{"compound": "MnAlSi", "space_group": "I4mm", "system": "temperature: 300, grain: 20, mass of: Al, mass: 69.7", "method": "Boltzmann equation in r2SCAN, with Al's mass set to 69.7", "average lattice thermal conductivity at 300 K (BTE, r2SCAN) with the atomic mass of one element changed [W/(m K)]": 20.19, "largest eigenvalue of κ_lat (r2SCAN, phonon BTE, T = 300 K, one element's mass altered) [W/(m K)]": 21.98, "lattice thermal conductivity along the least conductive direction at 300 K (BTE, r2SCAN, one element's atomic mass modified) [W/(m K)]": 16.60, "ratio of maximum to minimum directional lattice thermal conductivity at 300 K from the Boltzmann transport equation with r2SCAN and an altered atomic mass for one element": 1.32, "orientationally averaged lattice thermal conductivity κ_l at 300 K with monoisotopic elements and mass substitution on one species (Peierls–Boltzmann equation, r2SCAN) [W/(m K)]": 20.32, "average phonon linewidth-to-frequency ratio at 300 K from the r2SCAN Boltzmann transport equation with the mass of one element modified [%]": 0.60}
{"compound": "WMoSe2S2", "space_group": "#26", "system": "temperature: 300, mass of: W, mass: 96.0", "method": "Boltzmann equation in r2SCAN+rVV10, with W's mass set to 96", "average lattice thermal conductivity at 300 K (BTE, r2SCAN) with the atomic mass of one element changed [W/(m K)]": 50.93, "largest eigenvalue of κ_lat (r2SCAN, phonon BTE, T = 300 K, one element's mass altered) [W/(m K)]": 76.73, "lattice thermal conductivity along the least conductive direction at 300 K (BTE, r2SCAN, one element's atomic mass modified) [W/(m K)]": 3.63, "ratio of maximum to minimum directional lattice thermal conductivity at 300 K from the Boltzmann transport equation with r2SCAN and an altered atomic mass for one element": 21.12, "orientationally averaged lattice thermal conductivity κ_l at 300 K with monoisotopic elements and mass substitution on one species (Peierls–Boltzmann equation, r2SCAN) [W/(m K)]": 56.52, "average phonon linewidth-to-frequency ratio at 300 K from the r2SCAN Boltzmann transport equation with the mass of one element modified [%]": 0.20}
{"compound": "Al2WO6", "space_group": "P-31m", "system": "temperature: 300, grain: 20, mass of: W, mass: 27.0", "method": "Boltzmann equation in r2SCAN, with W's mass set to 27", "average lattice thermal conductivity at 300 K (BTE, r2SCAN) with the atomic mass of one element changed [W/(m K)]": 31.26, "largest eigenvalue of κ_lat (r2SCAN, phonon BTE, T = 300 K, one element's mass altered) [W/(m K)]": 34.53, "lattice thermal conductivity along the least conductive direction at 300 K (BTE, r2SCAN, one element's atomic mass modified) [W/(m K)]": 29.63, "ratio of maximum to minimum directional lattice thermal conductivity at 300 K from the Boltzmann transport equation with r2SCAN and an altered atomic mass for one element": 1.17, "orientationally averaged lattice thermal conductivity κ_l at 300 K with monoisotopic elements and mass substitution on one species (Peierls–Boltzmann equation, r2SCAN) [W/(m K)]": 31.37, "average phonon linewidth-to-frequency ratio at 300 K from the r2SCAN Boltzmann transport equation with the mass of one element modified [%]": 0.66}
{"compound": "tin monoarsenide (SnAs)", "space_group": "#12", "system": "temperature: 300, mass of: Sn, mass: 74.9", "method": "Boltzmann equation in r2SCAN+rVV10, with Sn's mass set to 74.9", "average lattice thermal conductivity at 300 K (BTE, r2SCAN) with the atomic mass of one element changed [W/(m K)]": 9.01, "largest eigenvalue of κ_lat (r2SCAN, phonon BTE, T = 300 K, one element's mass altered) [W/(m K)]": 17.21, "lattice thermal conductivity along the least conductive direction at 300 K (BTE, r2SCAN, one element's atomic mass modified) [W/(m K)]": 2.32, "ratio of maximum to minimum directional lattice thermal conductivity at 300 K from the Boltzmann transport equation with r2SCAN and an altered atomic mass for one element": 7.43, "orientationally averaged lattice thermal conductivity κ_l at 300 K with monoisotopic elements and mass substitution on one species (Peierls–Boltzmann equation, r2SCAN) [W/(m K)]": 9.23, "average phonon linewidth-to-frequency ratio at 300 K from the r2SCAN Boltzmann transport equation with the mass of one element modified [%]": 0.60}
{"compound": "InCrS3", "space_group": "#148", "system": "temperature: 300, mass of: In, mass: 52.0", "method": "Boltzmann equation in r2SCAN, with In's mass set to 52", "remark": "without scattering by spins", "average lattice thermal conductivity at 300 K (BTE, r2SCAN) with the atomic mass of one element changed [W/(m K)]": 6.32, "largest eigenvalue of κ_lat (r2SCAN, phonon BTE, T = 300 K, one element's mass altered) [W/(m K)]": 6.35, "lattice thermal conductivity along the least conductive direction at 300 K (BTE, r2SCAN, one element's atomic mass modified) [W/(m K)]": 6.26, "ratio of maximum to minimum directional lattice thermal conductivity at 300 K from the Boltzmann transport equation with r2SCAN and an altered atomic mass for one element": 1.01, "orientationally averaged lattice thermal conductivity κ_l at 300 K with monoisotopic elements and mass substitution on one species (Peierls–Boltzmann equation, r2SCAN) [W/(m K)]": 6.34, "a-axis lattice thermal conductivity κ_lat at 300 K with mass substitution on one element (r2SCAN, phonon BTE) [W/(m K)]": 6.35}
{"compound": "BeAlAsTe", "space_group": "#160", "system": "temperature: 300, mass of: Al, mass: 9.0", "method": "Boltzmann equation in r2SCAN, with Al's mass set to 9", "average lattice thermal conductivity at 300 K (BTE, r2SCAN) with the atomic mass of one element changed [W/(m K)]": 64.26, "largest eigenvalue of κ_lat (r2SCAN, phonon BTE, T = 300 K, one element's mass altered) [W/(m K)]": 72.35, "lattice thermal conductivity along the least conductive direction at 300 K (BTE, r2SCAN, one element's atomic mass modified) [W/(m K)]": 48.10, "ratio of maximum to minimum directional lattice thermal conductivity at 300 K from the Boltzmann transport equation with r2SCAN and an altered atomic mass for one element": 1.50, "orientationally averaged lattice thermal conductivity κ_l at 300 K with monoisotopic elements and mass substitution on one species (Peierls–Boltzmann equation, r2SCAN) [W/(m K)]": 75.37, "average phonon linewidth-to-frequency ratio at 300 K from the r2SCAN Boltzmann transport equation with the mass of one element modified [%]": 0.28}
{"compound": "AcAs", "space_group": "#225", "system": "temperature: 300, mass of: As, mass: 31.0", "method": "Boltzmann equation in r2SCAN, with As's mass set to 31", "average lattice thermal conductivity at 300 K (BTE, r2SCAN) with the atomic mass of one element changed [W/(m K)]": 11.81, "largest eigenvalue of κ_lat (r2SCAN, phonon BTE, T = 300 K, one element's mass altered) [W/(m K)]": 11.81, "lattice thermal conductivity along the least conductive direction at 300 K (BTE, r2SCAN, one element's atomic mass modified) [W/(m K)]": 11.81, "ratio of maximum to minimum directional lattice thermal conductivity at 300 K from the Boltzmann transport equation with r2SCAN and an altered atomic mass for one element": 1.00, "orientationally averaged lattice thermal conductivity κ_l at 300 K with monoisotopic elements and mass substitution on one species (Peierls–Boltzmann equation, r2SCAN) [W/(m K)]": 11.81, "average phonon linewidth-to-frequency ratio at 300 K from the r2SCAN Boltzmann transport equation with the mass of one element modified [%]": 1.80}
{"compound": "Zn2Pt3O8", "space_group": "#12", "system": "temperature: 300, mass of: Pt, mass: 118.7", "method": "Boltzmann equation in r2SCAN, with Pt's mass set to 118.7", "average lattice thermal conductivity at 300 K (BTE, r2SCAN) with the atomic mass of one element changed [W/(m K)]": 28.34, "largest eigenvalue of κ_lat (r2SCAN, phonon BTE, T = 300 K, one element's mass altered) [W/(m K)]": 39.22, "lattice thermal conductivity along the least conductive direction at 300 K (BTE, r2SCAN, one element's atomic mass modified) [W/(m K)]": 9.14, "ratio of maximum to minimum directional lattice thermal conductivity at 300 K from the Boltzmann transport equation with r2SCAN and an altered atomic mass for one element": 4.29, "orientationally averaged lattice thermal conductivity κ_l at 300 K with monoisotopic elements and mass substitution on one species (Peierls–Boltzmann equation, r2SCAN) [W/(m K)]": 28.92, "average phonon linewidth-to-frequency ratio at 300 K from the r2SCAN Boltzmann transport equation with the mass of one element modified [%]": 0.83}
{"compound": "CaPtO3", "space_group": "Cmcm", "system": "temperature: 300, mass of: Pt, mass: 75.0", "method": "Boltzmann equation in r2SCAN, with Pt's mass set to 75", "average lattice thermal conductivity at 300 K (BTE, r2SCAN) with the atomic mass of one element changed [W/(m K)]": 26.42, "largest eigenvalue of κ_lat (r2SCAN, phonon BTE, T = 300 K, one element's mass altered) [W/(m K)]": 44.70, "lattice thermal conductivity along the least conductive direction at 300 K (BTE, r2SCAN, one element's atomic mass modified) [W/(m K)]": 13.62, "ratio of maximum to minimum directional lattice thermal conductivity at 300 K from the Boltzmann transport equation with r2SCAN and an altered atomic mass for one element": 3.28, "orientationally averaged lattice thermal conductivity κ_l at 300 K with monoisotopic elements and mass substitution on one species (Peierls–Boltzmann equation, r2SCAN) [W/(m K)]": 26.90, "average phonon linewidth-to-frequency ratio at 300 K from the r2SCAN Boltzmann transport equation with the mass of one element modified [%]": 0.67}
{"compound": "MgBe2S3", "space_group": "#119", "system": "temperature: 300, grain: 20, mass of: Mg, mass: 65.4", "method": "Boltzmann equation in r2SCAN, with Mg's mass set to 65.4", "average lattice thermal conductivity at 300 K (BTE, r2SCAN) with the atomic mass of one element changed [W/(m K)]": 23.29, "largest eigenvalue of κ_lat (r2SCAN, phonon BTE, T = 300 K, one element's mass altered) [W/(m K)]": 27.94, "lattice thermal conductivity along the least conductive direction at 300 K (BTE, r2SCAN, one element's atomic mass modified) [W/(m K)]": 13.98, "ratio of maximum to minimum directional lattice thermal conductivity at 300 K from the Boltzmann transport equation with r2SCAN and an altered atomic mass for one element": 2.00, "orientationally averaged lattice thermal conductivity κ_l at 300 K with monoisotopic elements and mass substitution on one species (Peierls–Boltzmann equation, r2SCAN) [W/(m K)]": 25.04, "average phonon linewidth-to-frequency ratio at 300 K from the r2SCAN Boltzmann transport equation with the mass of one element modified [%]": 0.67}
{"compound": "zinc-blende cadmium(II) sulfide", "space_group": "#216", "system": "temperature: 300, mass of: S, mass: 79.0", "method": "Boltzmann equation in r2SCAN+rVV10, with S's mass set to 79", "average lattice thermal conductivity at 300 K (BTE, r2SCAN) with the atomic mass of one element changed [W/(m K)]": 9.33, "largest eigenvalue of κ_lat (r2SCAN, phonon BTE, T = 300 K, one element's mass altered) [W/(m K)]": 9.33, "lattice thermal conductivity along the least conductive direction at 300 K (BTE, r2SCAN, one element's atomic mass modified) [W/(m K)]": 9.33, "ratio of maximum to minimum directional lattice thermal conductivity at 300 K from the Boltzmann transport equation with r2SCAN and an altered atomic mass for one element": 1.00, "orientationally averaged lattice thermal conductivity κ_l at 300 K with monoisotopic elements and mass substitution on one species (Peierls–Boltzmann equation, r2SCAN) [W/(m K)]": 9.57, "average phonon linewidth-to-frequency ratio at 300 K from the r2SCAN Boltzmann transport equation with the mass of one element modified [%]": 2.34}
{"compound": "NaGaSnP2", "space_group": "#186", "system": "temperature: 300, mass of: Na, mass: 7.0", "method": "Boltzmann equation in r2SCAN+rVV10, with Na's mass set to 7", "average lattice thermal conductivity at 300 K (BTE, r2SCAN) with the atomic mass of one element changed [W/(m K)]": 6.42, "largest eigenvalue of κ_lat (r2SCAN, phonon BTE, T = 300 K, one element's mass altered) [W/(m K)]": 8.82, "lattice thermal conductivity along the least conductive direction at 300 K (BTE, r2SCAN, one element's atomic mass modified) [W/(m K)]": 1.64, "ratio of maximum to minimum directional lattice thermal conductivity at 300 K from the Boltzmann transport equation with r2SCAN and an altered atomic mass for one element": 5.37, "orientationally averaged lattice thermal conductivity κ_l at 300 K with monoisotopic elements and mass substitution on one species (Peierls–Boltzmann equation, r2SCAN) [W/(m K)]": 6.70, "average phonon linewidth-to-frequency ratio at 300 K from the r2SCAN Boltzmann transport equation with the mass of one element modified [%]": 1.78}
{"compound": "YGa(BO3)2", "space_group": "#148", "system": "temperature: 300, grain: 20, mass of: Ga, mass: 27.0", "method": "Boltzmann equation in r2SCAN, with Ga's mass set to 27", "average lattice thermal conductivity at 300 K (BTE, r2SCAN) with the atomic mass of one element changed [W/(m K)]": 10.40, "largest eigenvalue of κ_lat (r2SCAN, phonon BTE, T = 300 K, one element's mass altered) [W/(m K)]": 10.87, "lattice thermal conductivity along the least conductive direction at 300 K (BTE, r2SCAN, one element's atomic mass modified) [W/(m K)]": 9.45, "ratio of maximum to minimum directional lattice thermal conductivity at 300 K from the Boltzmann transport equation with r2SCAN and an altered atomic mass for one element": 1.15, "orientationally averaged lattice thermal conductivity κ_l at 300 K with monoisotopic elements and mass substitution on one species (Peierls–Boltzmann equation, r2SCAN) [W/(m K)]": 10.48, "average phonon linewidth-to-frequency ratio at 300 K from the r2SCAN Boltzmann transport equation with the mass of one element modified [%]": 1.48}
{"compound": "aluminium arsenate (AlAsO4)", "space_group": "#65", "system": "temperature: 300, grain: 20, mass of: As, mass: 27.0", "method": "Boltzmann equation in r2SCAN, with As's mass set to 27", "average lattice thermal conductivity at 300 K (BTE, r2SCAN) with the atomic mass of one element changed [W/(m K)]": 60.96, "largest eigenvalue of κ_lat (r2SCAN, phonon BTE, T = 300 K, one element's mass altered) [W/(m K)]": 84.92, "lattice thermal conductivity along the least conductive direction at 300 K (BTE, r2SCAN, one element's atomic mass modified) [W/(m K)]": 32.31, "ratio of maximum to minimum directional lattice thermal conductivity at 300 K from the Boltzmann transport equation with r2SCAN and an altered atomic mass for one element": 2.63, "orientationally averaged lattice thermal conductivity κ_l at 300 K with monoisotopic elements and mass substitution on one species (Peierls–Boltzmann equation, r2SCAN) [W/(m K)]": 61.17, "average phonon linewidth-to-frequency ratio at 300 K from the r2SCAN Boltzmann transport equation with the mass of one element modified [%]": 0.68}
{"compound": "bismuth indate (BiInO3)", "space_group": "#161", "system": "temperature: 300, mass of: In, mass: 88.9", "method": "Boltzmann equation in r2SCAN, with In's mass set to 88.9", "average lattice thermal conductivity at 300 K (BTE, r2SCAN) with the atomic mass of one element changed [W/(m K)]": 3.96, "largest eigenvalue of κ_lat (r2SCAN, phonon BTE, T = 300 K, one element's mass altered) [W/(m K)]": 4.12, "lattice thermal conductivity along the least conductive direction at 300 K (BTE, r2SCAN, one element's atomic mass modified) [W/(m K)]": 3.88, "ratio of maximum to minimum directional lattice thermal conductivity at 300 K from the Boltzmann transport equation with r2SCAN and an altered atomic mass for one element": 1.06, "orientationally averaged lattice thermal conductivity κ_l at 300 K with monoisotopic elements and mass substitution on one species (Peierls–Boltzmann equation, r2SCAN) [W/(m K)]": 3.96, "average phonon linewidth-to-frequency ratio at 300 K from the r2SCAN Boltzmann transport equation with the mass of one element modified [%]": 4.43}
{"compound": "GeOsS", "space_group": "#31", "system": "temperature: 300, mass of: Ge, mass: 32.0", "method": "Boltzmann equation in r2SCAN+rVV10, with Ge's mass set to 32", "average lattice thermal conductivity at 300 K (BTE, r2SCAN) with the atomic mass of one element changed [W/(m K)]": 29.14, "largest eigenvalue of κ_lat (r2SCAN, phonon BTE, T = 300 K, one element's mass altered) [W/(m K)]": 31.90, "lattice thermal conductivity along the least conductive direction at 300 K (BTE, r2SCAN, one element's atomic mass modified) [W/(m K)]": 27.51, "ratio of maximum to minimum directional lattice thermal conductivity at 300 K from the Boltzmann transport equation with r2SCAN and an altered atomic mass for one element": 1.16, "orientationally averaged lattice thermal conductivity κ_l at 300 K with monoisotopic elements and mass substitution on one species (Peierls–Boltzmann equation, r2SCAN) [W/(m K)]": 30.39, "average phonon linewidth-to-frequency ratio at 300 K from the r2SCAN Boltzmann transport equation with the mass of one element modified [%]": 0.40}
{"compound": "BeGeN2", "space_group": "#122", "system": "temperature: 300, mass of: Ge, mass: 28.1", "method": "Boltzmann equation in r2SCAN, with Ge's mass set to 28.1", "average lattice thermal conductivity at 300 K (BTE, r2SCAN) with the atomic mass of one element changed [W/(m K)]": 132.52, "largest eigenvalue of κ_lat (r2SCAN, phonon BTE, T = 300 K, one element's mass altered) [W/(m K)]": 145.53, "lattice thermal conductivity along the least conductive direction at 300 K (BTE, r2SCAN, one element's atomic mass modified) [W/(m K)]": 126.02, "ratio of maximum to minimum directional lattice thermal conductivity at 300 K from the Boltzmann transport equation with r2SCAN and an altered atomic mass for one element": 1.15, "orientationally averaged lattice thermal conductivity κ_l at 300 K with monoisotopic elements and mass substitution on one species (Peierls–Boltzmann equation, r2SCAN) [W/(m K)]": 146.21, "average phonon linewidth-to-frequency ratio at 300 K from the r2SCAN Boltzmann transport equation with the mass of one element modified [%]": 0.17}
{"compound": "Ag2ZnSiTe4", "space_group": "I-4", "system": "temperature: 300, mass of: Ag, mass: 53.0", "method": "Boltzmann equation in r2SCAN+rVV10, with Ag's mass set to 53", "average lattice thermal conductivity at 300 K (BTE, r2SCAN) with the atomic mass of one element changed [W/(m K)]": 1.53, "largest eigenvalue of κ_lat (r2SCAN, phonon BTE, T = 300 K, one element's mass altered) [W/(m K)]": 1.55, "lattice thermal conductivity along the least conductive direction at 300 K (BTE, r2SCAN, one element's atomic mass modified) [W/(m K)]": 1.47, "ratio of maximum to minimum directional lattice thermal conductivity at 300 K from the Boltzmann transport equation with r2SCAN and an altered atomic mass for one element": 1.06, "orientationally averaged lattice thermal conductivity κ_l at 300 K with monoisotopic elements and mass substitution on one species (Peierls–Boltzmann equation, r2SCAN) [W/(m K)]": 1.54, "average phonon linewidth-to-frequency ratio at 300 K from the r2SCAN Boltzmann transport equation with the mass of one element modified [%]": 3.29}
{"compound": "Be2PdO3", "space_group": "#131", "system": "temperature: 300, mass of: Pd, mass: 65.4", "method": "Boltzmann equation in r2SCAN, with Pd's mass set to 65.4", "average lattice thermal conductivity at 300 K (BTE, r2SCAN) with the atomic mass of one element changed [W/(m K)]": 86.54, "largest eigenvalue of κ_lat (r2SCAN, phonon BTE, T = 300 K, one element's mass altered) [W/(m K)]": 112.76, "lattice thermal conductivity along the least conductive direction at 300 K (BTE, r2SCAN, one element's atomic mass modified) [W/(m K)]": 34.12, "ratio of maximum to minimum directional lattice thermal conductivity at 300 K from the Boltzmann transport equation with r2SCAN and an altered atomic mass for one element": 3.30, "orientationally averaged lattice thermal conductivity κ_l at 300 K with monoisotopic elements and mass substitution on one species (Peierls–Boltzmann equation, r2SCAN) [W/(m K)]": 93.09, "average phonon linewidth-to-frequency ratio at 300 K from the r2SCAN Boltzmann transport equation with the mass of one element modified [%]": 0.31}
{"compound": "chalcopyrite ZnSiP2", "space_group": "I-42d", "system": "temperature: 300, grain: 20, mass of: Zn, mass: 28.0", "method": "Boltzmann equation in r2SCAN, with Zn's mass set to 28", "average lattice thermal conductivity at 300 K (BTE, r2SCAN) with the atomic mass of one element changed [W/(m K)]": 48.94, "largest eigenvalue of κ_lat (r2SCAN, phonon BTE, T = 300 K, one element's mass altered) [W/(m K)]": 50.06, "lattice thermal conductivity along the least conductive direction at 300 K (BTE, r2SCAN, one element's atomic mass modified) [W/(m K)]": 48.38, "ratio of maximum to minimum directional lattice thermal conductivity at 300 K from the Boltzmann transport equation with r2SCAN and an altered atomic mass for one element": 1.03, "orientationally averaged lattice thermal conductivity κ_l at 300 K with monoisotopic elements and mass substitution on one species (Peierls–Boltzmann equation, r2SCAN) [W/(m K)]": 50.58, "average phonon linewidth-to-frequency ratio at 300 K from the r2SCAN Boltzmann transport equation with the mass of one element modified [%]": 0.45}
{"compound": "MnGeO4", "space_group": "#65", "system": "temperature: 300, mass of: Mn, mass: 28.1", "method": "Boltzmann equation in r2SCAN, with Mn's mass set to 28.1", "remark": "without scattering by spins", "average lattice thermal conductivity at 300 K (BTE, r2SCAN) with the atomic mass of one element changed [W/(m K)]": 45.40, "largest eigenvalue of κ_lat (r2SCAN, phonon BTE, T = 300 K, one element's mass altered) [W/(m K)]": 64.07, "lattice thermal conductivity along the least conductive direction at 300 K (BTE, r2SCAN, one element's atomic mass modified) [W/(m K)]": 32.53, "ratio of maximum to minimum directional lattice thermal conductivity at 300 K from the Boltzmann transport equation with r2SCAN and an altered atomic mass for one element": 1.97, "orientationally averaged lattice thermal conductivity κ_l at 300 K with monoisotopic elements and mass substitution on one species (Peierls–Boltzmann equation, r2SCAN) [W/(m K)]": 47.21, "a-axis lattice thermal conductivity κ_lat at 300 K with mass substitution on one element (r2SCAN, phonon BTE) [W/(m K)]": 39.61}
{"compound": "KVMo2Se6", "space_group": "#189", "system": "temperature: 300, mass of: K, mass: 133.0", "method": "Boltzmann equation in r2SCAN, with K's mass set to 133", "average lattice thermal conductivity at 300 K (BTE, r2SCAN) with the atomic mass of one element changed [W/(m K)]": 5.46, "largest eigenvalue of κ_lat (r2SCAN, phonon BTE, T = 300 K, one element's mass altered) [W/(m K)]": 7.87, "lattice thermal conductivity along the least conductive direction at 300 K (BTE, r2SCAN, one element's atomic mass modified) [W/(m K)]": 0.65, "ratio of maximum to minimum directional lattice thermal conductivity at 300 K from the Boltzmann transport equation with r2SCAN and an altered atomic mass for one element": 12.12, "orientationally averaged lattice thermal conductivity κ_l at 300 K with monoisotopic elements and mass substitution on one species (Peierls–Boltzmann equation, r2SCAN) [W/(m K)]": 5.78, "average phonon linewidth-to-frequency ratio at 300 K from the r2SCAN Boltzmann transport equation with the mass of one element modified [%]": 0.90}
{"compound": "GaAlF6", "space_group": "R-3", "system": "temperature: 300, grain: 20, mass of: Ga, mass: 27.0", "method": "Boltzmann equation in r2SCAN, with Ga's mass set to 27", "average lattice thermal conductivity at 300 K (BTE, r2SCAN) with the atomic mass of one element changed [W/(m K)]": 14.74, "largest eigenvalue of κ_lat (r2SCAN, phonon BTE, T = 300 K, one element's mass altered) [W/(m K)]": 18.64, "lattice thermal conductivity along the least conductive direction at 300 K (BTE, r2SCAN, one element's atomic mass modified) [W/(m K)]": 12.79, "ratio of maximum to minimum directional lattice thermal conductivity at 300 K from the Boltzmann transport equation with r2SCAN and an altered atomic mass for one element": 1.46, "orientationally averaged lattice thermal conductivity κ_l at 300 K with monoisotopic elements and mass substitution on one species (Peierls–Boltzmann equation, r2SCAN) [W/(m K)]": 14.75, "average phonon linewidth-to-frequency ratio at 300 K from the r2SCAN Boltzmann transport equation with the mass of one element modified [%]": 1.25}
{"compound": "Sr2AgCd2V3O12", "space_group": "I41/acd", "system": "temperature: 300, mass of: Ag, mass: 23.0", "method": "Boltzmann equation in r2SCAN, with Ag's mass set to 23", "average lattice thermal conductivity at 300 K (BTE, r2SCAN) with the atomic mass of one element changed [W/(m K)]": 1.31, "largest eigenvalue of κ_lat (r2SCAN, phonon BTE, T = 300 K, one element's mass altered) [W/(m K)]": 1.39, "lattice thermal conductivity along the least conductive direction at 300 K (BTE, r2SCAN, one element's atomic mass modified) [W/(m K)]": 1.27, "ratio of maximum to minimum directional lattice thermal conductivity at 300 K from the Boltzmann transport equation with r2SCAN and an altered atomic mass for one element": 1.09, "orientationally averaged lattice thermal conductivity κ_l at 300 K with monoisotopic elements and mass substitution on one species (Peierls–Boltzmann equation, r2SCAN) [W/(m K)]": 1.31, "average phonon linewidth-to-frequency ratio at 300 K from the r2SCAN Boltzmann transport equation with the mass of one element modified [%]": 6.80}
{"compound": "CaHfNi2Sb2", "space_group": "I-42d", "system": "temperature: 300, mass of: Ca, mass: 178.5", "method": "Boltzmann equation in r2SCAN, with Ca's mass set to 178.5", "average lattice thermal conductivity at 300 K (BTE, r2SCAN) with the atomic mass of one element changed [W/(m K)]": 5.31, "largest eigenvalue of κ_lat (r2SCAN, phonon BTE, T = 300 K, one element's mass altered) [W/(m K)]": 5.56, "lattice thermal conductivity along the least conductive direction at 300 K (BTE, r2SCAN, one element's atomic mass modified) [W/(m K)]": 4.80, "ratio of maximum to minimum directional lattice thermal conductivity at 300 K from the Boltzmann transport equation with r2SCAN and an altered atomic mass for one element": 1.16, "orientationally averaged lattice thermal conductivity κ_l at 300 K with monoisotopic elements and mass substitution on one species (Peierls–Boltzmann equation, r2SCAN) [W/(m K)]": 5.38, "average phonon linewidth-to-frequency ratio at 300 K from the r2SCAN Boltzmann transport equation with the mass of one element modified [%]": 0.84}
{"compound": "KYMg4S6", "space_group": "#166", "system": "temperature: 300, mass of: Y, mass: 175.0", "method": "Boltzmann equation in r2SCAN, with Y's mass set to 175", "average lattice thermal conductivity at 300 K (BTE, r2SCAN) with the atomic mass of one element changed [W/(m K)]": 8.25, "largest eigenvalue of κ_lat (r2SCAN, phonon BTE, T = 300 K, one element's mass altered) [W/(m K)]": 11.30, "lattice thermal conductivity along the least conductive direction at 300 K (BTE, r2SCAN, one element's atomic mass modified) [W/(m K)]": 2.16, "ratio of maximum to minimum directional lattice thermal conductivity at 300 K from the Boltzmann transport equation with r2SCAN and an altered atomic mass for one element": 5.24, "orientationally averaged lattice thermal conductivity κ_l at 300 K with monoisotopic elements and mass substitution on one species (Peierls–Boltzmann equation, r2SCAN) [W/(m K)]": 8.45, "average phonon linewidth-to-frequency ratio at 300 K from the r2SCAN Boltzmann transport equation with the mass of one element modified [%]": 1.08}
{"compound": "Al2SeO6", "space_group": "P42/mnm", "system": "temperature: 300, grain: 20, mass of: Se, mass: 27.0", "method": "Boltzmann equation in r2SCAN, with Se's mass set to 27", "average lattice thermal conductivity at 300 K (BTE, r2SCAN) with the atomic mass of one element changed [W/(m K)]": 47.88, "largest eigenvalue of κ_lat (r2SCAN, phonon BTE, T = 300 K, one element's mass altered) [W/(m K)]": 56.69, "lattice thermal conductivity along the least conductive direction at 300 K (BTE, r2SCAN, one element's atomic mass modified) [W/(m K)]": 43.47, "ratio of maximum to minimum directional lattice thermal conductivity at 300 K from the Boltzmann transport equation with r2SCAN and an altered atomic mass for one element": 1.30, "orientationally averaged lattice thermal conductivity κ_l at 300 K with monoisotopic elements and mass substitution on one species (Peierls–Boltzmann equation, r2SCAN) [W/(m K)]": 48.48, "average phonon linewidth-to-frequency ratio at 300 K from the r2SCAN Boltzmann transport equation with the mass of one element modified [%]": 0.57}
{"compound": "MgBeMn2Al4Mo3O16", "space_group": "#156", "system": "temperature: 300, mass of: Al, mass: 69.7", "method": "Boltzmann equation in r2SCAN, with Al's mass set to 69.7", "remark": "without scattering by spins", "average lattice thermal conductivity at 300 K (BTE, r2SCAN) with the atomic mass of one element changed [W/(m K)]": 13.02, "largest eigenvalue of κ_lat (r2SCAN, phonon BTE, T = 300 K, one element's mass altered) [W/(m K)]": 14.37, "lattice thermal conductivity along the least conductive direction at 300 K (BTE, r2SCAN, one element's atomic mass modified) [W/(m K)]": 10.33, "ratio of maximum to minimum directional lattice thermal conductivity at 300 K from the Boltzmann transport equation with r2SCAN and an altered atomic mass for one element": 1.39, "orientationally averaged lattice thermal conductivity κ_l at 300 K with monoisotopic elements and mass substitution on one species (Peierls–Boltzmann equation, r2SCAN) [W/(m K)]": 13.15, "a-axis lattice thermal conductivity κ_lat at 300 K with mass substitution on one element (r2SCAN, phonon BTE) [W/(m K)]": 14.37}
{"compound": "PbMo6O12", "space_group": "#148", "system": "temperature: 300, mass of: Pb, mass: 20.0", "method": "Boltzmann equation in r2SCAN, with Pb's mass set to 20", "average lattice thermal conductivity at 300 K (BTE, r2SCAN) with the atomic mass of one element changed [W/(m K)]": 4.41, "largest eigenvalue of κ_lat (r2SCAN, phonon BTE, T = 300 K, one element's mass altered) [W/(m K)]": 4.62, "lattice thermal conductivity along the least conductive direction at 300 K (BTE, r2SCAN, one element's atomic mass modified) [W/(m K)]": 4.30, "ratio of maximum to minimum directional lattice thermal conductivity at 300 K from the Boltzmann transport equation with r2SCAN and an altered atomic mass for one element": 1.07, "orientationally averaged lattice thermal conductivity κ_l at 300 K with monoisotopic elements and mass substitution on one species (Peierls–Boltzmann equation, r2SCAN) [W/(m K)]": 4.44, "average phonon linewidth-to-frequency ratio at 300 K from the r2SCAN Boltzmann transport equation with the mass of one element modified [%]": 2.76}
{"compound": "CuBe2AlS4", "space_group": "#82", "system": "temperature: 300, grain: 20, mass of: Cu, mass: 6.9", "method": "Boltzmann equation in r2SCAN, with Cu's mass set to 6.9", "average lattice thermal conductivity at 300 K (BTE, r2SCAN) with the atomic mass of one element changed [W/(m K)]": 54.54, "largest eigenvalue of κ_lat (r2SCAN, phonon BTE, T = 300 K, one element's mass altered) [W/(m K)]": 55.68, "lattice thermal conductivity along the least conductive direction at 300 K (BTE, r2SCAN, one element's atomic mass modified) [W/(m K)]": 52.25, "ratio of maximum to minimum directional lattice thermal conductivity at 300 K from the Boltzmann transport equation with r2SCAN and an altered atomic mass for one element": 1.07, "orientationally averaged lattice thermal conductivity κ_l at 300 K with monoisotopic elements and mass substitution on one species (Peierls–Boltzmann equation, r2SCAN) [W/(m K)]": 55.83, "average phonon linewidth-to-frequency ratio at 300 K from the r2SCAN Boltzmann transport equation with the mass of one element modified [%]": 0.75}
{"compound": "PaBeCSb", "space_group": "#129", "system": "temperature: 300, mass of: Be, mass: 65.4", "method": "Boltzmann equation in r2SCAN, with Be's mass set to 65.4", "average lattice thermal conductivity at 300 K (BTE, r2SCAN) with the atomic mass of one element changed [W/(m K)]": 6.36, "largest eigenvalue of κ_lat (r2SCAN, phonon BTE, T = 300 K, one element's mass altered) [W/(m K)]": 8.92, "lattice thermal conductivity along the least conductive direction at 300 K (BTE, r2SCAN, one element's atomic mass modified) [W/(m K)]": 1.24, "ratio of maximum to minimum directional lattice thermal conductivity at 300 K from the Boltzmann transport equation with r2SCAN and an altered atomic mass for one element": 7.22, "orientationally averaged lattice thermal conductivity κ_l at 300 K with monoisotopic elements and mass substitution on one species (Peierls–Boltzmann equation, r2SCAN) [W/(m K)]": 6.42, "average phonon linewidth-to-frequency ratio at 300 K from the r2SCAN Boltzmann transport equation with the mass of one element modified [%]": 1.19}
{"compound": "GaSbO4", "space_group": "P21/c", "system": "temperature: 300, mass of: Sb, mass: 69.7", "method": "Boltzmann equation in r2SCAN, with Sb's mass set to 69.7", "average lattice thermal conductivity at 300 K (BTE, r2SCAN) with the atomic mass of one element changed [W/(m K)]": 19.44, "largest eigenvalue of κ_lat (r2SCAN, phonon BTE, T = 300 K, one element's mass altered) [W/(m K)]": 25.59, "lattice thermal conductivity along the least conductive direction at 300 K (BTE, r2SCAN, one element's atomic mass modified) [W/(m K)]": 15.99, "ratio of maximum to minimum directional lattice thermal conductivity at 300 K from the Boltzmann transport equation with r2SCAN and an altered atomic mass for one element": 1.60, "orientationally averaged lattice thermal conductivity κ_l at 300 K with monoisotopic elements and mass substitution on one species (Peierls–Boltzmann equation, r2SCAN) [W/(m K)]": 19.63, "average phonon linewidth-to-frequency ratio at 300 K from the r2SCAN Boltzmann transport equation with the mass of one element modified [%]": 1.08}